Computed values

According to r2SCANh, La1 Lu15 O16 Se8 in No. 8 has a volume of 16.5 Å^3/atom.
According to r²SCAN, the Mg1 N1 Zr3 (021) surface in No. 63 has a surface energy of 1.69 J m⁻².
At the HSE06, as a correction to r2SCAN+rVV10 level, the chalcopyrite lithium gallium telluride (110) surface (remark: about 0.3 eV less on a face of like energy) shows a HSE06 depth of the valence band maximum below the vacuum level of 5.89 eV and an electron affinity (EA) from the HSE06 hybrid functional of 3.39 eV.
According to r²SCAN, Ag3 Ir1 in No. 65 (remark: the magnetic order is undecided) has a max. atomic moment of 0.49 Bohr magnetons, a saturation magnetization of 0.08 T, an absolute spin polarisation at the Fermi level of 1 % and an energy change from FM to the most stable non-FM ordering of 0.0 meV per magnetic atom.